With r²SCAN, we obtain for Ge substituting for As in InAlAsBi (R3m) (1 in 7) a cell parameter a of 4.395 angstrom, a unit-cell edge length c of 21.72 angstrom, a ⟨dNN⟩ (dopant site, 4-fold coordination) of 2.576 angstrom and a ΔV/V (per-atom volumes) of 0.064 %.